Simulation summary

hydroxylated monoclinic HfO2(-111), with 2.3 terminal OH and 2.3 bridging OH per nm², C atom (bonded to H and 2 C; one of 4 alike) of intact adsorbed benzotriazole, coverage 0.76 per nm² by PBEsol ΔSCF on r2SCAN+rVV10 geometries (remark: not checked against measurements) → core-level C 1s binding-energy shift (relative to C bonded to H and 2 C in gaseous benzotriazole, 1.38 and 1.40 Å from its heavy neighbours) -0.23 eV
pristine Pt(111), C atom (in C8H10O2Ru; bonded to 3 C and Ru; one of 2 alike) of the adsorbed product of the step Ru(dmbd)(CO)3 → Ru(dmbd)(CO)2* + CO* (dmbd = 2,3-dimethylbutadiene), areal coverage of 0.94 per square nanometer by PBEsol ΔSCF on r2SCAN+rVV10 geometries (remark: not checked against measurements; the program warned about the relaxation's electronic state; the product may have lower forms; a charge-transfer final state, so the main line may lie higher) → core-level C 1s binding-energy shift (relative to C bonded to 3 C and Ru in gaseous Ru(dmbd)(CO)3, after adding the adsorbate-free surface's work function) -0.65 eV